Calculations on CsCl-type TlBr [Pm-3m] (on the r2SCAN+rVV10 structure) with r2SCAN+rVV10 with independent particles and r2SCAN+rVV10's gap, at long wavelengths yield a refractive index (RI) of 2.45 and a birefringence Δn of 0.000. Measurements on it find a refractive index of 2.338 (infrared). Calculations on cubic SrTiO3 with BLYP (remark: of the electrons alone, at long wavelengths) yield a refractive index (RI) of 2.50 and a birefringence Δn of 0.000. As measured, it has a refractive index of 2.38 (cubic, at 656.3 nm). As measured, SrTiO3 (phase not stated) has a size of the birefringence of 0.001 (single crystal, 99% 18O-substituted, ferroelectric, approximate low-temperature maximum, zero field, rotating analyzer).